formula  space group  method  density of states within about 0.2 eV of the Fermi level [states/eV per atom]
NbMoCo6  P-6m2, #187  WC  0.995